When Pd3Pt7 (C2/m, No. 12) is calculated with HSE06, the calculated band gap is 0.00 eV.

We ran r²SCAN on Ni6GaAl (P4/mmm) and found that its electrons per atom (filled shells, Ni 3d) is 8.8, its band centre from the Fermi level (filled shells, Ni 3d) is -2.03 eV, its electrons per atom (filled shells, Ga 4s) is 1.3, its band centre from the Fermi level (filled shells, Ga 4s) is -7.37 eV, its electrons per atom (filled shells, Ga 4p) is 2.5 and its band centre from the Fermi level (filled shells, Ga 4p) is -4.39 eV.

When Sr2Pd4Zn5 (Fmmm) is calculated with r²SCAN, the unscreened plasma energy of free electrons is 3.86 eV, the least unscreened plasma energy over polarisations is 2.74 eV, the lowest plasmon is 7.00 eV, the plasmonic quality −ε1/ε2 at 633 nm is 0.92, the sunlight absorbed by an opaque piece is 35 % and the daylight through a 10 nm film is 40 %.

When F (Cmce, No. 64) is calculated with r2SCAN+rVV10, the energy above hull is 0.0 meV/atom, the cohesive energy is 0.98 eV/atom and the density is 2.43 g/cm³. In the lab, F (solid, Pm-3n) shows a cohesive energy of 0.854 eV per atom (heat of atomization of the solid at its melting point). In the lab, F2 (solid) shows a density of 1.9 g/cm³.